AlMe2Cl adsorbed on bare tetragonal SrTiO3(001), SrO-ended, adsorbed without dissociation, 0.83/nm²
functional: ωB97M-V//r²SCAN+rVV10
remark: not checked against measurements; the real surface's reconstruction is left out
adsorption energy referenced to half a gas-phase [AlMe2Cl]2 molecule: -3.03 eV